1. sixth transition state in the aqueous cleavage of the Si-N bond of Si(NH2)F2-NHSiH3 (a cluster model of silicon nitride) by F⁻, 3 further explicit waters, etchant at 1 mol/L, associative path; at this point: H transfer: ωB97M-V/SMD//B3LYP-D4 Si-N Wiberg bond order (bond to the leaving group) 0.38, intrinsic atomic orbital charge on the central Si 1.90 e, intrinsic atomic orbital charge on the leaving N -0.94 e
2. intermediate 2 of the aqueous Si(NH₂)₂F-NHSiH₃ + H₂PO₄⁻ reaction (silicon nitride cluster model, Si–N cleavage), 3 further explicit waters, etchant at 1 mol/L, associative path; at this point: adduct: ωB97M-V/SMD//B3LYP-D4 Si-N Wiberg bond order (bond to the leaving group) 0.46, intrinsic atomic orbital charge on the central Si 1.83 e, intrinsic atomic orbital charge on the leaving N -0.94 e, Si-O Wiberg bond order (new bond) 0.68
3. fifth intermediate in the aqueous cleavage of the Si-N bond of Si(NH2)2(OH)-N(SiH3)2 (a cluster model of silicon nitride) by water (helped by H3PO4), 3 further explicit waters, etchant at 1 mol/L, associative path; at this point: adduct: ωB97M-V/SMD//B3LYP-D4 Si-N Wiberg bond order (bond to the leaving group) 0.68, intrinsic atomic orbital charge on the central Si 1.78 e, intrinsic atomic orbital charge on the leaving N -1.34 e
4. first intermediate in the aqueous cleavage of the Si-N bond of Si(NH2)3-N(CH3)2 (a cluster model of SiCN) by water (helped by H3PO4), 3 further explicit waters, etchant at 1 mol/L, associative path; at this point: adduct: ωB97M-V/SMD//B3LYP-D4 Si-N Wiberg bond order (bond to the leaving group) 0.44, intrinsic atomic orbital charge on the central Si 1.72 e, intrinsic atomic orbital charge on the leaving N -0.47 e, Si-O Wiberg bond order (new bond) 0.65